First-principles data

RPBE on r2SCAN geometries gives Y impurity in W (wolfram) (Pm-3n) (remark: the same calculation in r2SCAN missed its lab check on differences between solutes) a Q_vac (equilibrium, from the most stable site) of 5.57 eV.